DFT results

Q: What does RPBE give for Al5/Co(0001) (lowest heaped or upright form)?
A: The shortest Al-Al distance within the cluster is 2.67 Å, the shortest distance to a surface Co atom is 2.37 Å, the net Bader charge on the cluster is 3.06 e, the net Hirshfeld spin moment on the cluster is 0.3 μB and the adhesion energy against the free cluster frozen in this shape (positive if bound) is 8.83 eV.

Q: What does HSE06 ΔSCF on r2SCAN geometries give for an O atom (neighbours Ga at 1.82 Å (which has 4 O), In at 2.16 Å (6 O), In at 2.28 Å (4 O); 2.71 Å from the defect) at interstitial H (charge -1; as H on metal; nearest metals In at 1.7 Å, Ga at 2.9 Å, In at 2.9 Å, Ga at 3.4 Å and Ga at 3.5 Å) in amorphous InGaZnO4 of low density (5.53 g/cm³) (remark: not checked against measurements; a learned potential made the glass; usually not the lowest form at this charge; includes a lasting rearrangement of the glass; without the cell's charged background, about 0.2 eV higher per unit of positive charge)?
A: The core-level O 1s binding-energy shift (relative to its element's mean in the defect-free film) is -0.65 eV.

Task: estimate the RPBE result for LaPd (Cmcm) (remark: not checked against measurements).
Answer: ballistic conductance per area (across the (111) plane) 0.624 ×10¹⁵ S/m² and ballistic conductance per area (mean over all planes) 0.580 ×10¹⁵ S/m²

Q: What does r2SCAN+rVV10 give for initially bare wurtzite-structure ZnO(10-10) in which each of 8.9 O per nm² has been replaced by 2 F (1.34 nm² cell)?
A: The number of broken back bonds in the cell is 0.0.

Q: What does r2SCAN-D4//ωB97X-D3(BJ) give for electron ionization of gaseous Rh(NH2)3 with neutral loss of Rh(NH2)2 to leave NH2⁺ and 2 free electrons (remark: not checked against measurements)?
A: The thermochemical threshold energy at 0 K is 14.13 eV.

Task: estimate the LAK + Boltzmann transport with a constant relaxation time result for Nb5B6 (Cmmm) (r2SCAN structure, axes a < c < b) (remark: the same calculation in r2SCAN missed its lab check on Hall coefficients for a constant mean free path).
Answer: ordinary weak-field Hall coefficient at 295 K (negative if electron-like) (field along a) -6.27 ×10⁻¹⁰ m³/C, ordinary weak-field Hall coefficient at 295 K (negative if electron-like) (field along b) -2.49 ×10⁻¹⁰ m³/C, ordinary weak-field Hall coefficient at 295 K (negative if electron-like) (field along c) -0.969 ×10⁻¹⁰ m³/C and ordinary weak-field Hall coefficient at 295 K (negative if electron-like) (averaged over directions) -3.24 ×10⁻¹⁰ m³/C

Task: estimate the RPBE on rescaled r2SCAN geometries result for the Ti–Ti solute pair (both atoms on Ru lattice sites) in Ru (P63/mmc) (96-site supercell, 2.83 Å apart, on lattice sites 2.71 Å apart, sharing 4 host neighbours) (remark: the same calculation in r2SCAN missed its lab check on indium's pairs in Cu and Ag).
Answer: binding energy (positive if they attract) -0.297 eV

Q: What does r2SCAN+rVV10 give for the reaction InMe3 → InC2H6* + CH3* (InMe3 = trimethylindium) on amorphous Al2O3 surface bearing 7.2 OH groups per nm² (1.11 nm² cell) (remark: one patch of a glass that a learned potential made; the slab has a lower form)?
A: The In-C distance at the transition state (a bond that the reaction breaks) is 2.27 Å and the lower bound on the transition state's imaginary frequency is 73 cm-1.

Task: estimate the PBE0-D3(BJ)//ωB97X-D3(BJ) result for gaseous Fe(C4H6)⁻ (quartet, anion of: (butadiene)iron) (remark: a ground state's spin is unsure).
Answer: electronic energy of the sextet relative to the quartet 0.06 eV

Task: estimate the RPA@PBEsol//r2SCAN+rVV10 result for SiMe3(NMe2) adsorbed on bare monoclinic HfO2(001) (coverage 0.95 per nm², intact) (remark: not checked against measurements; the surface is metastable, as it has a lower form; a bond of the surface opens).
Answer: adsorption energy (negative if bound) -1.29 eV

Task: estimate the scalar-relativistic r2SCAN result for an isolated H⁰–Mn⁰ atom pair (lowest electronic state found, the interaction energy over the bare nuclei's repulsion) (remark: not checked against measurements).
Answer: screening function (1.2 Å apart) -0.000921 and screening function (1.3 Å apart) -0.00394

Task: estimate the PBEsol ΔSCF on r2SCAN+rVV10 geometries result for a Cl atom (bonded to 2 Ga of the surface) of the adsorbed product of the step MoO2Cl2 → MoO2Cl* + Cl* on clean β-Ga2O3(010) surface (coverage 0.73 per nm²) (remark: not checked against measurements; the surface is metastable, as it has a lower form; the product may have lower forms).
Answer: core-level Cl 2p3/2 binding-energy shift (relative to Cl bonded to Mo in gaseous MoO2Cl2) -1.16 eV

Task: estimate the ωB97M-V//ωB97X-D3(BJ) result for the gas-phase dissociation (SiMeCl2)2⁻ → SiMeCl2⁻ + SiMeCl2 (parent molecule: 1,1,2,2-tetrachloro-1,2-dimethyldisilane) (remark: not checked against measurements).
Answer: dissociation energy at 0 K 1.69 eV

Task: estimate the scalar-relativistic r2SCAN result for an isolated Se⁰–Tl⁰ atom pair (lowest electronic state found).
Answer: highest occupied orbital energy (1.4 Å apart) -4.24 eV, highest occupied orbital energy (1.5 Å apart) -4.58 eV, highest occupied orbital energy (1.6 Å apart) -4.90 eV, highest occupied orbital energy (1.8 Å apart) -5.48 eV, highest occupied orbital energy (2 Å apart) -5.95 eV and highest occupied orbital energy (2.2 Å apart) -6.00 eV

Q: What does a mean-field microkinetic model on optB88-vdW//rev-vdW-DF2 (worse than guessing on published processes) give for thermal ALD of Mo on Mo(110) from MoH2(EtCp)2, then O2, then CH3OH (doses: 10 Pa for 2 s then 100 Pa for 10 s then 100 Pa for 10 s, with 5 s purges) (remark: this model missed its lab check; the precursor already loosens a ligand as it lands; the model has no sink for the precursor's carbon, so any that stays limits growth; saturation is unsure, as dense layers rebuild the surface; self-limited growth)?
A: The net Mo growth per cycle (400 °C) is 0.18 atoms/nm².

Q: What does transition-state theory on ωB97M-V//r2SCAN+rVV10 give for the reaction GeH4(g) → GeH3* + H* (dissociative adsorption; GeH3 goes to the N atom and H to the Ga atom) at two bonded surface atoms (bare Ga and bare N) on clean GaN(10-10) surface (1.32 nm² cell) (remark: r2SCAN+rVV10 missed its lab check on barriers)?
A: The log10 of the rate of crossing the barrier in s⁻¹ (from the gas at 1 Torr, per free site, 700 °C) is 2.3, the log10 of the rate of crossing the barrier in s⁻¹ (from the gas at 1 Torr, per free site, 900 °C) is 2.5, the log10 of the rate of crossing the barrier in s⁻¹ (from the gas at 1 Torr, per free site, 1100 °C) is 2.6, the log10 of the rate constant of crossing the barrier in s⁻¹ (from the adsorbed state, 700 °C) is 9.4, the log10 of the rate constant of crossing the barrier in s⁻¹ (from the adsorbed state, 900 °C) is 9.8 and the log10 of the rate constant of crossing the barrier in s⁻¹ (from the adsorbed state, 1100 °C) is 10.1.

Q: What does transition-state theory on optB88-vdW//r2SCAN+rVV10 give for the reaction Hf(NMe2)4 → C8H23HfN4* + H* (by C-H scission; Hf(NMe2)4 = tetrakis(dimethylamido)hafnium) at a full inhibitor layer of acetic acid (bound by AcOH + OH* → C2H3O2* + H2O; 3.8 per nm²) on disordered RuO2 layer on Ru(0001), with 3.8 OH per nm² (a model of ruthenium's native oxide) (1.57 nm² cell, gas at 10 Pa) (remark: not checked against measurements; its electronic state is in doubt; one patch of a glass that a learned potential made; with estimated vibrations)?
A: The log10 of the rate constant of the reaction from the adsorbed state in s⁻¹ (250 °C) is 0.6.

Q: What does RPBE on rescaled rev-vdW-DF2 geometries give for Al-terminated θ-CuAl2(001) with one Cu atom 3.5 Å below the surface replaced by H (H sits at the side of the vacancy, whose formation is included) (remark: the same calculation in rev-vdW-DF2 missed its lab check on pure metals)?
A: The substitution energy (H taken from gaseous ½ H2, Cu returned to solid Cu) is 1.56 eV.

Q: What does r2SCAN+rVV10 give for 1T-TiS2 monolayer, free-standing, with one top-side S point vacancy and one Co atom (at its deepest site) (remark: the spin state depends on the k-mesh)?
A: The Hirshfeld moment of Co is 0.00 μB and the net spin moment is 0 μB.

Q: What does PBEsol ΔSCF on r2SCAN+rVV10 geometries give for an N atom (in N2; bonded to N) of reacted N2O (split into N2 (on Ir) and O (on Ir)) on uncovered (111) face of iridium (coverage 0.98 per nm²) (remark: not checked against measurements; other products may be lower)?
A: The core-level N 1s binding-energy shift (relative to N bonded to N in gaseous N2O, after adding the adsorbate-free surface's work function) is -3.89 eV.

Task: estimate the HISS + one-dimensional multiphonon theory with HSE06 coupling result for a boron interstitial defect (B_i) in diamond cubic Si (net spin 1 μB at charge 0 and 0 μB at charge -1) (remark: one charge is never the lowest (negative U); such values missed their lab check badly, and real capture can be far faster).
Answer: direct multiphonon capture cross-section at 300 K (electron capture at charge 0) 1.4e-14 cm²

Task: estimate the transition-state theory on r2SCAN+rVV10 (no better than guessing on published processes) result for the initial uptake of bis(ethylcyclopentadienyl)ruthenium after the inhibitor (dimethylamino)trimethylsilane (100 Pa; a layer with a one-molecule gap in each cell wherever it stays) on clean (0001) surface of ruthenium in comparison with amorphous TiO2 bearing 4.1 OH per square nanometer (precursor at 10 Pa) (remark: this method missed its lab check on sticking probabilities; first steps on ideal surfaces, not a film's selectivity; one patch of a glass that a learned potential made; this approach missed its lab check on selectivity; uptake on Ru(0001) may be too high; uptake on TiO2 may be too low).
Answer: log10 of the uptake rate on Ru(0001) over that on TiO2 (150 °C) 19.6, log10 of the uptake rate on Ru(0001) over that on TiO2 (250 °C) 16.9 and log10 of the uptake rate on Ru(0001) over that on TiO2 (350 °C) 15.1

Q: What does r2SCAN with HSE06 band edges give for a ruthenium interstitial defect (Ru_i) in t-ZrO2 (remark: a lower state may be missing)?
A: The zero phonon line (electron capture at charge +3) is 3.45 eV, the relaxation energy (electron capture at charge +3) is 0.91 eV, the mean phonon energy (electron capture at charge +3) is 67 meV, the lower bound on the Huang Rhys factor (electron capture at charge +3) is 13.7, the classical barrier to nonradiative capture (electron capture at charge +3) is 1.77 eV and the emission width at 300 K (electron capture at charge +3) is 0.63 eV.

Q: What does r2SCAN+rVV10 give for the reaction O-Mo(NtBu)2(NMe2)* + H2O + H2O → O-Mo(NtBu)2(OH)* + HNMe2 + H2O (co-reactant's ligand exchange; following O-H* + Mo(NtBu)2(NMe2)2 → O-Mo(NtBu)2(NMe2)* + HNMe2; the grafted Mo is bonded to one O of the surface) on SiO2(101) surface (α-cristobalite) bearing 4.9 OH/nm² as single silanols (1.63 nm² cell) (remark: not checked against measurements)?
A: The co-adsorption energy of both molecules before reaction (negative if bound) is -0.82 eV, the reaction energy (from the separated reactants to the separated products) is 0.21 eV, the reaction energy (from the separated reactants to the separated products, at the best site found) is -0.04 eV, the reaction energy (from the separated reactants to the adsorbed products, before desorption) is -1.49 eV and the desorption energy of both gaseous products is 1.70 eV.

Task: estimate the RPBE//r2SCAN+rVV10 result for the reaction SiMe3(NEt2) → C7H18NSi* + H* (by C-H scission; SiMe3(NEt2) = (diethylamino)trimethylsilane) on clean (111) facet of Cu (0.88 nm² cell) (remark: not checked against measurements).
Answer: reaction energy (from the separated reactants to the adsorbed products) 1.38 eV

Task: estimate the DFT-r2SCAN result for an O atom (bonded to 2 In, 1 Ga and 1 Zn; 3.82 Å from the defect) at interstitial H (charge +1; as a hydroxyl; nearest metals Zn at 2.5 Å, In at 2.6 Å, In at 2.7 Å, In at 2.9 Å and In at 3.2 Å) in amorphous In-Ga-Zn-O (In:Ga:Zn = 2:1:1) (remark: such values missed their lab check; a learned potential made the glass).
Answer: quadrupole coupling C_Q of ¹⁷O 3.28 MHz and field-gradient asymmetry η 0.13

Task: estimate the r2SCAN+rVV10 on r2SCAN geometries result for brittle cleavage on a (111) plane containing an interstitial hydrogen layer in Ge (Fd-3m) (3.58 H per nm² or 1 per 2 primitive cells of the plane, neutral cell, cut between atomic planes 2.46 Å apart) (remark: not checked against measurements; may be of another magnetic state; less certain, as the guest may lift the face's reconstruction).
Answer: change in the relaxed work of separation per H atom (its segregation energy from the crystal to the new surface, negative if it embrittles) -2.30 eV, relative change in the relaxed work of separation (from the pure crystal's) -50.7 % and relaxed work of separation (both faces together) 1.278 J/m²

Task: estimate the DFT-HSE06 result for V_O in a-In-Ga-Zn-O (In:Ga:Zn = 3:1:1) (168-atom sample no. 8) (remark: a learned potential made the glass; not checked against measurements; the RPA puts such levels lower in energy).
Answer: transition level below conduction band (+2/0, between each charge's most stable site) -0.68 eV

Q: What does B2GP-PLYP-D3(BJ)//ωB97X-D3(BJ) give for e + PbOCl → O + PbCl+ + 2e (dissociative ionization, gas phase) (remark: not checked against measurements)?
A: The thermochemical threshold energy at 0 K is 9.96 eV.

Task: estimate the harmonic transition-state theory on RPBE//rev-vdW-DF2 result for the reaction Al(CH3)2(Cp)* → Al(CH3)(Cp)* + CH3* on Al-terminated γ-TiAl(110) (remark: the saddle has no imaginary mode on a rigid slab; the reactant is unbound in this method, so this means little).
Answer: log10 of the forward rate constant in s⁻¹ (200 °C) 12.5, log10 of the forward rate constant in s⁻¹ (300 °C) 12.5 and log10 of the forward rate constant in s⁻¹ (400 °C) 12.5

Q: What does rev-vdW-DF2 with HSE06 band edges give for Br on O's site in B-Ta2O5 (C2/c) (on the 4e site with 2 Ta neighbours at a mean 1.91 Å, with the pure elements as reservoirs) (remark: not checked against measurements)?
A: The formation energy with Fermi level in mid gap is 3.42 eV and the most stable charge with Fermi level in mid gap is 1 e.

Task: estimate the rev-vdW-DF2 result for the reaction cyclo[CH(Si)CHCHCHCH]* → (Cp)* + Si* on Co/Si-terminated CoSi(100) (remark: not checked against measurements).
Answer: reaction energy (each species adsorbed separately) 0.05 eV